Calculated properties

Within r²SCAN, (111) cleavage through a layer of interstitial B in CoSi$_{2}$ [Fm$\bar{3}$m] (fluorite lattice, B sheet at 2.05 per nm² = 1 per 4 2D primitive cells, neutral cell, interplanar spacing at the cut 1.53 Å, Si termination on both cleaved faces) (remark: not checked against measurements) is found to have a change in rigid work of separation per B atom relative to the pure crystal of -0.88 eV, a σ$_{max}$ of the rigid traction–separation curve of 27.5 GPa and a change in peak cohesive stress (σ$_{max}$ − σ$_{max}$,pure)/σ$_{max}$,pure of -10.6 %.